Calculated properties

formula & space group & theory & result \\
\hline
TlBe2(BO3)F2 & R32 & r2SCAN shifted to the HSE06 gap + spin-orbit coupling & refractive index extrapolated to infinite wavelength 1.65; high-frequency dielectric constant 2.74; real refractive index (589 nm) 1.68; Δn (long-wavelength limit) 0.029; double refraction for 589 nm light 0.029; Abbe number V_d 44 \\
RhF3 & C2/c & r2SCAN shifted to the HSE06 gap & refractive index extrapolated to infinite wavelength 2.12; high-frequency dielectric constant 4.49; real refractive index (589 nm) 2.39; Δn (long-wavelength limit) 0.212; double refraction for 589 nm light 0.505; direct absorption onset at α = 1 μm⁻¹ 2.46 eV \\
RbMg(CO3)F & P-62m & r2SCAN shifted to the HSE06 gap & refractive index extrapolated to infinite wavelength 1.54; high-frequency dielectric constant 2.36; real refractive index (589 nm) 1.55; Δn (long-wavelength limit) 0.117; double refraction for 589 nm light 0.123; Abbe number V_d 78 \\
Ca2MnO4 & Pbam & r2SCAN+U shifted to the HSE06 gap & refractive index extrapolated to infinite wavelength 2.16; high-frequency dielectric constant 4.65; real refractive index (589 nm) 2.27; Δn (long-wavelength limit) 0.177; double refraction for 589 nm light 0.237; Abbe number V_d 13 \\
Mg30MnFeO32 & Pmmm & r2SCAN+U shifted to the HSE06 gap & refractive index extrapolated to infinite wavelength 1.73; high-frequency dielectric constant 3.00; real refractive index (589 nm) 1.75; Δn (long-wavelength limit) 0.001; double refraction for 589 nm light 0.002; Abbe number V_d 55 \\
Hf3Pt3Sb4 & I-43d & r2SCAN shifted to the HSE06 gap & refractive index extrapolated to infinite wavelength 4.76; high-frequency dielectric constant 22.6; real refractive index (589 nm) 6.57; direct absorption onset at α = 1 μm⁻¹ 1.50 eV; calculated energy difference ΔE (absorption onset minus band gap) 0.33 eV; direct absorption onset at α = 10 μm⁻¹ 1.58 eV \\
BaY2Si2S8 & Cc & r2SCAN shifted to the HSE06 gap & refractive index extrapolated to infinite wavelength 2.28; high-frequency dielectric constant 5.19; real refractive index (589 nm) 2.37; Δn (long-wavelength limit) 0.055; double refraction for 589 nm light 0.061; Abbe number V_d 19 \\
Ra3SeS2 & P-3m1 & r2SCAN+rVV10 shifted to the HSE06 gap & refractive index extrapolated to infinite wavelength 2.11; high-frequency dielectric constant 4.46; real refractive index (589 nm) 2.21; Δn (long-wavelength limit) 0.002; double refraction for 589 nm light 0.002; Abbe number V_d 14 \\
SrLa7Cu3ZnO16 & P1 & r2SCAN shifted to the HSE06 gap & refractive index extrapolated to infinite wavelength 3.31; high-frequency dielectric constant 11.0; real refractive index (589 nm) 1.86; Δn (long-wavelength limit) 1.668; double refraction for 589 nm light 0.938; direct absorption onset at α = 1 μm⁻¹ 0.70 eV \\
Y2ZnNiO6 & R-3 & r2SCAN+U shifted to the HSE06 gap & refractive index extrapolated to infinite wavelength 2.55; high-frequency dielectric constant 6.53; real refractive index (589 nm) 2.85; Δn (long-wavelength limit) 0.039; double refraction for 589 nm light 0.028; Abbe number V_d 5.3 \\
Sr2MgN2 & Ibam & r2SCAN shifted to the HSE06 gap & refractive index extrapolated to infinite wavelength 2.35; high-frequency dielectric constant 5.52; real refractive index (589 nm) 2.56; Δn (long-wavelength limit) 0.109; double refraction for 589 nm light 0.297; direct absorption onset at α = 1 μm⁻¹ 2.13 eV \\
Mg14MnFeO16 & Pmmm & r2SCAN+U shifted to the HSE06 gap & refractive index extrapolated to infinite wavelength 1.77; high-frequency dielectric constant 3.14; real refractive index (589 nm) 1.79; Δn (long-wavelength limit) 0.019; double refraction for 589 nm light 0.024; Abbe number V_d 45 \\
Nb2S9 & P-1 & r2SCAN+rVV10 shifted to the HSE06 gap & refractive index extrapolated to infinite wavelength 2.68; high-frequency dielectric constant 7.16; real refractive index (589 nm) 3.15; Δn (long-wavelength limit) 0.285; double refraction for 589 nm light 0.889; direct absorption onset at α = 1 μm⁻¹ 2.09 eV \\
RbNaTl2Br4 & P2/m & r2SCAN+rVV10 shifted to the HSE06 gap & refractive index extrapolated to infinite wavelength 1.91; high-frequency dielectric constant 3.65; real refractive index (589 nm) 1.97; Δn (long-wavelength limit) 0.022; double refraction for 589 nm light 0.027; Abbe number V_d 20 \\
KTlHgSe2 & Pccm & r2SCAN+rVV10 shifted to the HSE06 gap & refractive index extrapolated to infinite wavelength 2.12; high-frequency dielectric constant 4.50; real refractive index (589 nm) 2.28; Δn (long-wavelength limit) 0.115; double refraction for 589 nm light 0.111; direct absorption onset at α = 1 μm⁻¹ 2.65 eV \\
CaCeY2N4 & P2/m & r2SCAN shifted to the HSE06 gap & refractive index extrapolated to infinite wavelength 2.89; high-frequency dielectric constant 8.37; real refractive index (589 nm) 3.48; Δn (long-wavelength limit) 0.179; double refraction for 589 nm light 0.724; direct absorption onset at α = 1 μm⁻¹ 1.32 eV \\